First-principles data

BaNiH4 (space group Cmcm) | r²SCAN | weight fraction released as H2 in the first step: 0.50 %
Na2NbH6 (space group P-62m) | r²SCAN | weight fraction released as H2 in the first step: 0.70 %
NaBaAlH6 (space group F-43m) | r²SCAN | weight fraction released as H2 in the first step: 0.26 %
LiMgAlH6 (space group R3) | r²SCAN | weight fraction released as H2 in the first step: 3.14 %
Rb2KMg3H9 (space group R-3m) | r²SCAN | weight fraction released as H2 in the first step: 0.69 %
Mg2RhH4 (space group Immm) | r²SCAN | weight fraction released as H2 in the first step: 1.30 %